Calculated properties

We ran r2SCAN with hybrid band edges on 4H-SiC covered by a-Y₀.₉Sc₀.₁O₁.₅ (remark: a learned potential made the glass) and found that its ΔEv (barrier for holes) is 2.412 eV.